Computed values

According to ωB97M-V//ωB97X-D3(BJ), the gas-phase dissociation ZnMe(OH)⁻ → Zn(OH) + CH3⁻ (remark: not checked against measurements; more diffuse functions might bind the anion more; the ion is at best metastable) has a dissociation energy at 0 K of 2.95 eV.

According to transition-state theory on r2SCAN+rVV10, the reaction [C5H7O2]* + Hf(NEtMe)4 → NEtMe* + [C5H7O2]Hf(NEtMe)3* (Hf(NEtMe)4 = tetrakis(ethylmethylamido)hafnium) at a full inhibitor layer of acetylacetone (enol) (bound by Hacac → C5H7O2* + ½ H2; 2.7 per nm²), less one molecule per cell, on clean Cu(111) surface (1.48 nm² cell, gas at 10 Pa) (remark: not checked against measurements; a product has no bond to the surface, and might desorb; from a constrained structure, not a true saddle; with estimated vibrations) has a log10 of the rate constant of the reverse reaction in s⁻¹ at 250 °C of 3.8.

At the B3LYP-D4/C-PCM level, the second intermediate in the aqueous cleavage of the Si-O bond of Si(OH)3-OSiH3 (a cluster model of SiO2) by water (helped by H3PO4) (3 further explicit waters, etchant at 1 mol/L, associative path; at this point: adduct) shows a Si-O bond distance (bond to the leaving group) of 1.789 Å.

At the harmonic transition-state theory on r2SCAN+rVV10//rev-vdW-DF2 level, the reaction chd* → cyclo[CH2CHCHCHCHCH]* + H* on Ir(111) precovered with 11.6 F per nm² (1.03 nm² cell, chd: 1,3-cyclohexadiene) (remark: the same calculation in rev-vdW-DF2 missed its lab check on clean surfaces' barriers; may be too fast, as any rise to the separated fragments isn't counted) shows a log10 of the rate constant of the forward reaction in s⁻¹ at 200 °C of 9.7, a log10 of the rate constant of the forward reaction in s⁻¹ at 300 °C of 10.3 and a log10 of the rate constant of the forward reaction in s⁻¹ at 400 °C of 10.7.